First-principles data

1. BiIn2SbTe6 (Cm), +6.75% shear strain between [100] and [010]: r²SCAN+D3(BJ) (remark: without LO-TO splitting) maximum zone-center phonon frequency (no LO-TO splitting) 169 cm^-1
2. Zr2N2Te (P63/mmc), at 15 GPa: DFT-PBEsol (remark: without LO-TO splitting) maximum zone-center phonon frequency (no LO-TO splitting) 615 cm^-1
3. NiSbAs (Pmn21): DFT-PBEsol (remark: without LO-TO splitting) maximum zone-center phonon frequency (no LO-TO splitting) 268 cm^-1
4. thorium nitride bromide (ThNBr) (P4/nmm), -0.5% biaxial strain in the (001) plane: DFT (LDA) (remark: doubtful: it relaxed to a cell whose proportions differ from the given one's by over 8%; without LO-TO splitting) maximum zone-center phonon frequency (no LO-TO splitting) 565 cm^-1
5. YZrFeAl3 (R3m): PET-OMat-S (machine-learned potential) (remark: without LO-TO splitting) maximum zone-center phonon frequency (no LO-TO splitting) 401 cm^-1
6. fluorine (F) (P63/m), at 4 GPa: DFT (LDA) (remark: without LO-TO splitting) maximum zone-center phonon frequency (no LO-TO splitting) 973 cm^-1
7. PtSnSeS2 (C2/m), -2.25% biaxial strain in the (010) plane, other dimensions held: rVV10 (remark: without LO-TO splitting) maximum zone-center phonon frequency (no LO-TO splitting) 355 cm^-1
8. Mg2GaPN4 (Pmn21), +1.6% biaxial strain in the (001) plane, other dimensions held: DFT-PBEsol (remark: without LO-TO splitting) maximum zone-center phonon frequency (no LO-TO splitting) 901 cm^-1